DFT results

| crystal | space group | case | theory | remark | result |
|---|---|---|---|---|---|
| gaseous HfF4(PMe3) | - | name: tetrafluoro(trimethylphosphine)hafnium | PBE0-D3(BJ)//ωB97X-D3(BJ) | not checked against measurements; the ion is at best metastable; a dipole-bound anion wouldn't show in this basis | adiabatic electron affinity -0.12 eV |
| amorphous indium gallium zinc oxide with an atomic ratio of In:Ga:Zn = 1:4:1 | - | O atom (bonded to 2 In and 1 Ga; to 2 In and 2 Ga without the defect; 2.42 Å from the defect) at an O vacancy (charge 0; the missing O was bonded to 1 In and 2 Ga; nearest metals Ga at 1.3 Å, Ga at 1.6 Å, In at 2.2 Å, In at 3.4 Å and Ga at 3.4 Å) | r²SCAN | not checked against measurements; a learned potential made the glass; with the core hole its sign may differ | O 1s XPS binding energy shift (initial-state approximation) referenced to the mean of all O sites in the defect-free film -0.08 eV; O 1s binding energy shift without final-state effects, relative to the same atom in the absence of the defect 0.05 eV |
| reaction MoH2(Cp)* → MoH2* + (Cp)* on Si-terminated hexagonal MoSi2(10-11) | - | - | rev-vdW-DF2 | this method puts whole depositions too far uphill; the surface itself rearranges; an adsorbed atom has sunk below the surface | reaction energy for separately adsorbed reactants and products 2.23 eV |
| N2 interstitial in melt-quenched amorphous InGaZnO4 (quench rate: 270 K/ps) | - | averaged over sites bordering voids, Fermi level at the bottom of the conduction band, N2 gas as reference | HSE06 | a learned potential made the glass; not checked against measurements; without dispersion | energy of formation for charge state 0 0.83 eV |
| Pca2_1 Hf0.5Zr0.5O2:Si with 3.12% Si on the cation sublattice and 1.56% uncompensated O vacancies on the O sublattice | - | σ = 0, single SQS configuration, Zr16Hf15SiO63 | HSE06 on r2SCAN+rVV10 geometries | not checked against measurements | computed electronic band gap (counting any defect levels) 2.96 eV |
| the gas-phase dissociation CI4 → CI3 + I | - | - | PBE0-D3(BJ)//ωB97X-D3(BJ) | not checked against measurements | bond cleavage energy at 0 K 1.50 eV |
| Ir(111) under 1.5% of biaxial compression | - | - | r2SCAN+rVV10 | - | E_vac − EF 5.59 eV |
| gaseous GaH3(NH3)⁻ | - | doublet, in loosely held pieces, anion of: amminetrihydridogallium | ωB97X-D3(BJ) | the ion is at best metastable | Hirshfeld charge of the gallium atom -0.28 e; Hirshfeld spin density on Ga 0.84 |
| amorphous In-Ga-Zn oxide (In:Ga:Zn = 2:1:2) | - | O atom (bonded to 2 In and 2 Zn; 2.70 Å from the defect) at an O vacancy (charge 0; the missing O was bonded to 3 In; nearest metals In at 1.8 Å, In at 1.9 Å, In at 2.5 Å, In at 3.2 Å and Zn at 3.5 Å) | r²SCAN | not checked against measurements; a learned potential made the glass; with the core hole its sign may differ | O 1s XPS binding energy shift (initial-state approximation) referenced to the mean of all O sites in the defect-free film 0.33 eV; O 1s binding energy shift without final-state effects, relative to the same atom in the absence of the defect 0.21 eV |
| gas-phase dissociative ionization e⁻ + AlCl2(OPh) → AlCl(OPh) + Cl⁺ + 2 e⁻ | - | - | ωB97M-V//ωB97X-D3(BJ) | not checked against measurements | thermochemical threshold at 0 K 18.08 eV |
| zinc-blende GaAs | F-43m | Ca on Ga's site, charge -1, no free-carrier scattering, 1e20 defects/cm³, 300 K, relaxation-time approximation | r2SCAN + T-matrix and Boltzmann transport | this method missed its lab check on dopants that give free carriers; the defect's scattering is probably a little low | phonon frequency f_50 at 50% of the accumulated κph 2.2 THz; phonon mean free path (MFP) at which cumulative κ reaches 50% of the total 86 nm |
| wurtzite GaN with Ca on 16.7% of the cation sites and Ti on 16.7% of the cation sites | - | stress-free, one quasi-random Ga32Ca8Ti8N48 cell | r²SCAN | not checked against measurements | kt2 (electromechanical coupling) 3.5 % |
| amorphous indium gallium zinc oxide with an atomic ratio of In:Ga:Zn = 1:1:2 | - | In atom (bonded to 5 O at 2.08 to 2.27 Å), melt-quench model no. 4, without defects | r²SCAN | such values missed their lab check, which had only other elements; a learned potential made the glass | ¹¹⁵In C_Q -117 MHz; EFG asymmetry parameter η 0.15 |
| alpha-As2Te3 | C2/m | C on As's site, on the 4i site with 3 Te neighbours at a mean 2.67 Å | r2SCAN+rVV10 with HSE06 band edges | a lower state may be missing; spin-orbit coupling matters here, and is left out; a charge may not be stable; this method missed its lab check | trap level Et − Ev (0/-) 0.71 eV; trap depth Ec − Et (0/-) 0.05 eV |
| low quartz (silicon dioxide) | - | Cu_{i}–N_{O}, Q = +2, S = 1, ~C1 | DD-PBE0 on HSE06 geometries | - | total spin-up minus spin-down population of the Cu atoms 0.84 electrons; total spin-up minus spin-down population of the N atoms 0.94 electrons; total spin-up minus spin-down population of the O atoms 0.22 electrons; total spin-up minus spin-down population of the Si atoms 0.00 electrons |
| the aqueous cleavage of the Si-Si bond of SiH2(OH)-SiF3 (a cluster model of silicon) by HF | - | 3 further explicit waters, etchant at 1 mol/L, associative path | PBE0-D3(BJ)/SMD//B3LYP-D4 | this method missed its lab check; the change with temperature is unreliable | log10 k (Eyring, per bond, k in s⁻¹, 80 °C, 1 M etchant) 5.1 |
| formation of the SnH3⁻ product ion from gas-phase SnH3(NH2)⁻ by NH2 loss | - | - | ωB97M-V//ωB97X-D3(BJ) | not checked against measurements; the ion is at best metastable | D(0 K) 0.93 eV |
| freestanding Hf0.5Zr0.5O2 membrane with (110) faces and 8 cation layers, derived from the polar oIII polymorph (Pca2_1) | - | alternating hafnium and zirconium planes, polar along c, 2 by 1 cell, both faces bare | r2SCAN+rVV10 | not checked against measurements | mean cation q_Bader (cation layer 1 from the surface, two-face average) 2.58 e; mean cation q_Bader (cation layer 2 from the surface, two-face average) 2.66 e; mean cation q_Bader (cation layer 3 from the surface, two-face average) 2.67 e; mean cation q_Bader (cation layer 4 from the surface, two-face average) 2.67 e |
| reaction cyclo[CH2CHCHCHCHCH]* → C6H6* + H* on N/Ti-terminated TiN(100) | - | - | rev-vdW-DF2 | not checked against measurements | reaction energy for separately adsorbed reactants and products 0.23 eV |
| zinc blende SiGe | - | Si_{i} center, an ordered alloy, charge 0, atom: Si with 4 Si at 2.35 to 2.49 Å and 1 Ge at 2.56 Å, part of the defect | PBEsol ΔSCF on r2SCAN geometries | such values missed their lab check; one k-point can split like atoms by about 0.3 eV; the frozen core may make Si's shifts 10 to 20% too large | ΔBE(Si 2p) vs. defect-free bulk 0.11 eV |
| substitutional Te on the Se site in freestanding 1T-ZrSe2 monolayer | - | - | HSE06 | a lower bound, as the guest's own compounds aren't counted; not checked against measurements | E_form (neutral, Zr-rich, solid Te reservoir) -1.56 eV; E_form (neutral, Se-rich, solid Te reservoir) 0.79 eV |
| aqueous cleavage of the Si-N bond of SiF-NH at a corner of the cage Si4(NH)6, whose other corners bear H (a cluster model of silicon nitride) by acid hydrolysis with H3O⁺ | - | plus 3 explicit H2O, etchant conc. 1 M, proceeding associatively | LC-ωPBE-D3(BJ)/SMD//B3LYP-D4 | this method missed its lab check; ωB97M-V's Si-N barriers are far below those from measured etch rates | largest free energy barrier at 25 °C measured from the reactants or any preceding minimum 18.1 kJ/mol; log10 k (Eyring, per bond, k in s⁻¹, 25 °C, 1 M etchant) 9.6 |
| amorphous Si3N4 with surface densities of 4.3 NH2 and 4.3 NH per nm² | - | reaction [C4H10O3Si]H* + MoO2Cl2 → [C4H10O3Si]MoO2Cl* + HCl at a full inhibitor layer of butyltrihydroxysilane (bound by Si(nBu)(OH)3 + NH2* → SiC4H11O3* + NH3; 3.4 per nm²), A = 1.16 nm² per cell | HSE06-D3(BJ)//r2SCAN+rVV10 | not checked against measurements; its edge-sharing tetrahedra may be unusually reactive; one patch of a glass that a learned potential made; the separated products may be too high; the slab has a lower form | reaction energy between isolated reactants and isolated products -0.05 eV |
| wurtzite GaN with Zn on 4.17% of the cation sites and Sn on 4.17% of the cation sites | - | stress-free, one quasi-random Ga44Zn2Sn2N48 cell, single domain | GGA-PBEsol | the same calculation in r2SCAN+rVV10 missed its lab check | piezoelectric strain coefficient d33 2.9 pm/V; piezoelectric strain coefficient d31 -1.6 pm/V; piezoelectric strain coefficient d15 -3.5 pm/V; d33,f piezo coefficient of a clamped thin film (c-axis direction) 2.15 pm/V |